Computed values

intermetallic Tb2Ni2In (No. 127) by r²SCAN → imaginary part of the interband dielectric function at 0.5 eV 82, imaginary part of the interband dielectric function at 0.75 eV 59, imaginary part of the interband dielectric function at 1 eV 34, imaginary part of the interband dielectric function at 1.25 eV 29, imaginary part of the interband dielectric function at 1.5 eV 23, imaginary part of the interband dielectric function at 2 eV 18
lanthanum zinc oxide (La4Zn2O) (No. 139) by r²SCAN → volume-normalised absorption cross-section of a small spherical particle in water over 400–700 nm 22 μm²/μm³, volume-normalised absorption cross-section of a small spherical particle in water over 700–1350 nm 4.9 μm²/μm³
intermetallic BaMgRhIn3 (No. 51) by r²SCAN → 450 nm reflectance 52 %, 550 nm reflectance 54 %, 633 nm reflectance 58 %, 650 nm reflectance 57 %
intermetallic TiPt2Zn3 (No. 12) by r²SCAN → V_zz(Ti) 1.58 ×10²¹ V/m², Ti-site field-gradient asymmetry parameter 0.11, magnitude of the Ti quadrupole coupling constant 9.43 MHz, max. NQR freq. (Ti) 2.02 MHz
Pb2YTaO6 (C2/m) by r²SCAN → effective mass of holes in the b direction 0.79 m0, effective mass of holes in the a direction 0.98 m0, hole effective mass perpendicular to the ab plane 1.0 m0
intermetallic Ag8Ga2Al3 (No. 12) by r²SCAN → bare Drude plasma energy 4.75 eV, smallest principal value of unscreened ħω_p 4.46 eV, position of the lowest plasmon resonance 10.68 eV, plasmonic FOM (−Re ε/Im ε) at 633 nm 0.40, solar absorptivity of the opaque material 31 %, visible light transmittance of a 10 nm film 18 %
ZrCu4Ag (F-43m) by r²SCAN → lightness in the CIE L*a*b* color space 81, a* (CIELAB colour) 2, CIELAB b* (+ yellow, − blue) 6, chroma (C*_ab) 6
La8SnSb3Te4 (R-3m) by r²SCAN+rVV10 (remark: metallic, and in good metals electrons carry most of the heat) → bulk/shear modulus ratio 1.81, P-wave velocity V_P 3.95 km/s, transverse sound velocity 2.23 km/s, v_m 2.48 km/s, Debye temperature 227 K, amorphous limit of the lattice thermal conductivity 0.44 W m-1 K-1
intermetallic YAg4 (No. 87) by r²SCAN → d_NN(Ag–Ag) 2.89 angstrom, distance between the nearest yttrium and silver atoms 3.02 angstrom
titanium bismuth arsenide (Ti5Bi2As2) (No. 64) by r²SCAN → E_f -0.61 eV/atom
intermetallic AgAu7Zn2 (No. 139) by r²SCAN → imaginary part of the interband dielectric function at 3 eV 6.0, imaginary part of the interband dielectric function at 5 eV 4.6
RbCd3V3O11 (P21/c) by r²SCAN → ⟨V_Bader⟩(Rb) 23.9 Å3, ⟨V_Bader⟩(Cd) 14.4 Å3, ⟨V_Bader⟩(V) 7.5 Å3, ⟨V_Bader⟩(O) 15.1 Å3
intermetallic ScHfPdAu (No. 216) by r²SCAN → volume 18.7 Å³/atom
intermetallic MnPdCuAu (No. 119) by r²SCAN → magnitude of the Pd quadrupole coupling constant 62.5 MHz, max. NQR freq. (Pd) 18.7 MHz, V_zz(Cu) -1.81 ×10²¹ V/m², Cu-site field-gradient asymmetry parameter 0.00, magnitude of the Cu quadrupole coupling constant 9.63 MHz, max. NQR freq. (Cu) 4.81 MHz
Cs2ReO2F4 (C2/m) by r²SCAN → volume 18.9 Å³/atom
barium platinum silicide (BaPt4Si12) (No. 204) by r²SCAN → Re ε_r at 633 nm wavelength -2.2, imaginary dielectric function ε_2(633 nm) 10
intermetallic Sc6RhSn2 (No. 189) by r²SCAN → net magnetization 0.17 T, electron spin polarisation at ε_F 39 %
BiNi2InO6 (R3) by r²SCAN+U → magnitude of the In quadrupole coupling constant 125 MHz, max. NQR freq. (In) 20.8 MHz
Ta5NbRu4 (C2/m) by r²SCAN → second-order elastic constant C11 323 GPa, second-order elastic constant C12 201 GPa, second-order elastic constant C13 194 GPa, second-order elastic constant C22 371 GPa, second-order elastic constant C23 198 GPa, second-order elastic constant C33 385 GPa
Zr10Si3Sb3 (No. 189) by r²SCAN → volume-normalised absorption cross-section of a small spherical particle in water over 400–700 nm 15 μm²/μm³, volume-normalised absorption cross-section of a small spherical particle in water over 700–1350 nm 5.0 μm²/μm³
hafnium cobalt nickel silicide (HfCoNiSi2) (No. 119) by r²SCAN → shear modulus G 102 GPa, elastic modulus (E) 259 GPa, ν 0.27, volumetric mass density 8.78 g/cm³, bulk modulus 187 GPa, universal anisotropy factor A_U 0.12
intermetallic K4AuBi (No. 15) by r²SCAN → average Bader charge of K 0.72 e, average Bader charge of Au -0.89 e, average Bader charge of Bi -1.99 e
rubidium potassium chromium sulfide (RbKCrS3) (No. 15) by r²SCAN+rVV10 → electron effective mass m* 1.90 m0
intermetallic LaNiAu (No. 12) by r²SCAN → second-order elastic constant C46 -2.0 GPa
intermetallic Mg8Ga2Al (No. 71) by r²SCAN → volume 20.6 Å³/atom
Ba3Lu2O5F2 (No. 139) by r²SCAN → electron effective mass m* 0.56 m0
intermetallic RhPtIn4 (No. 123) by r²SCAN → shear modulus G 31.3 GPa, elastic modulus (E) 85.5 GPa, ν 0.37, volumetric mass density 9.76 g/cm³, bulk modulus 107 GPa, universal anisotropy factor A_U 0.02
cesium yttrium actinium selenide (Cs3YAc2Se6) (No. 12) by r²SCAN+rVV10 → distance between the nearest yttrium and selenium atoms 2.92 angstrom, distance between the nearest actinium and selenium atoms 3.11 angstrom, distance between the nearest cesium and selenium atoms 3.58 angstrom
ThCr2Si2-type NdIr2Si2 by r²SCAN → volume 17.1 Å³/atom
BiSbTe2S (No. 160) by r²SCAN+rVV10 shifted to the HSE06 gap → ordinary refractive index at 589 nm 6.45, refractive index n_c at 589 nm 5.40
intermetallic Sc5IrGa4 (No. 123) by r²SCAN → electron occupation of the 3d subshell per scandium atom 1.9, band center ε_3d − E_F of occupied Sc states -2.26 eV, electron occupation of the 5d subshell per iridium atom 8.1, band center ε_5d − E_F of occupied Ir states -3.16 eV, electron occupation of the 4s subshell per gallium atom 1.2, band center ε_4s − E_F of occupied Ga states -6.80 eV
intermetallic Mo2Co5Ir (No. 38) by r²SCAN → second-order elastic constant C11 439 GPa, second-order elastic constant C12 122 GPa, second-order elastic constant C13 122 GPa, second-order elastic constant C22 393 GPa, second-order elastic constant C23 183 GPa, second-order elastic constant C33 459 GPa